formula & case & theory & remark & vacuum level shift relative to the unmodified surface, referenced to the electrostatic potential deep in the slab [eV] \\
\hline
F-terminated bixbyite Y2O3(111) (fluorinated, 3.1 bridging F nm⁻²) with an additional 1.0 HF nm⁻² adsorbed & 1.94 nm² supercell & HSE06//r2SCAN+rVV10 & - & -0.31 \\
a rearranged form of hydroxylated tetragonal SrTiO3(001), SrO-ended, with OH that bridge two Sr and lattice OH, after replacing 3.3 OH per nm² by Cl & 1.21 nm² cell & HSE06//r2SCAN+rVV10 & - & 2.67 \\
Ge(100)-(2×1), with one OH and one H on each dimer, and every OH on the same side of the row, after replacing 3.1 OH per nm² by F & 1.28 nm² cell & rev-vdW-DF2//r2SCAN+rVV10 & r2SCAN+rVV10 missed its lab check on level shifts & 0.98 \\
rearranged hexagonal La2O3(0001) surface, hydroxylated with OH groups, with 7.5 Br/nm² substituted one-for-one for OH & 1.20 nm² supercell & HSE06//r2SCAN+rVV10 & a rebuilt layer, which a real surface needn't reach & 2.05 \\
H-passivated 4H-SiC(0001), one H on each outermost Si, after 6.1 HCl per nm² have been taken up & 0.98 nm² supercell & RPBE//r2SCAN+rVV10 & a rebuilt layer, which a real surface needn't reach; on the hexagonally stacked one of this polytype's two terraces; r2SCAN+rVV10 missed its lab check on level shifts & 0.50 \\
clean rutile SnO2(110) surface after O → 2 F exchange at 3.1 O sites per nm² & 1.29 nm² supercell & r2SCAN+rVV10 & sensitive to the slab's thickness & 1.12 \\
GaN(10-10) (one NH2 per top Ga, one H per top N) after HCl adsorption of 8.1 nm⁻² & 0.99 nm² supercell & rev-vdW-DF2//r2SCAN+rVV10 & - & 1.70 \\
fluorinated anatase TiO2(001), with 4.7 terminal F per nm², after replacing 1.6 O per nm² by 2 F each & 1.28 nm² cell & HSE06//r2SCAN+rVV10 & a rebuilt layer, which a real surface needn't reach & 0.05 \\
initially clean α-Al2O3(1-102) surface after adsorption of 0.8 HBr molecules per nm² & 1.22 nm² supercell & rev-vdW-DF2//r2SCAN+rVV10 & - & 0.50 \\
initially unpassivated InP(110) with nitrogen adsorbed to an areal density of 2.7 atoms/nm² & 1.47 nm² supercell & rev-vdW-DF2//r2SCAN+rVV10 & a rebuilt layer, which a real surface needn't reach; r2SCAN+rVV10 missed its lab check on level shifts & -0.29 \\
diamond(100)-(2×1) with one H per dimer atom, HCl coverage 3.0 nm⁻² & 1.01 nm² supercell & rev-vdW-DF2//r2SCAN+rVV10 & a rebuilt layer, which a real surface needn't reach; r2SCAN+rVV10 missed its lab check on level shifts & 0.69 \\
rearranged form of bare β-Si3N4(0001), after replacing 2 N by 3 O at 4.0 places per nm² & 1.50 nm² supercell & RPBE//r2SCAN+rVV10 & a rebuilt layer, which a real surface needn't reach & 0.50 \\
initially bare Si(100), with buckled dimers (p(2×2)), after adsorbing 3.4 N per nm² & 1.18 nm² cell & RPBE//r2SCAN+rVV10 & a rebuilt layer, which a real surface needn't reach; r2SCAN+rVV10 missed its lab check on level shifts & -0.16 \\
otherwise clean (10-10) surface of wurtzite ZnO at an adsorbed hydrogen coverage of 11.9 atoms nm⁻² & 1.34 nm² supercell & r2SCAN+rVV10 & a rebuilt layer, which a real surface needn't reach & -1.10 \\
OH-covered m-ZrO2(001) with 7.5 nm⁻² bridge-bonded OH, after one-for-one Br-for-OH exchange of 1.9 OH nm⁻² & 1.07 nm² supercell & RPBE//r2SCAN+rVV10 & - & 0.62 \\
AlN(0001) with every outermost Al singly capped (NH2:NH3 = 3:1), after adsorptive uptake of 4.0 HCl nm⁻² & 1.00 nm² supercell & rev-vdW-DF2//r2SCAN+rVV10 & the polar slab has an unscreened field & 0.88 \\
initially bare In0.5Ga0.5As(110), after adsorbing 4.1 Cl per nm² & 1.46 nm² cell & r2SCAN+rVV10 & a rebuilt layer, which a real surface needn't reach; the alloy is an ordered stand-in; this method missed its lab check on level shifts & 1.25 \\
GaAs(110) (initially clean) + 4.4 HBr(ads) per nm² & 1.35 nm² supercell & r2SCAN+rVV10 & this method missed its lab check on level shifts & 0.91 \\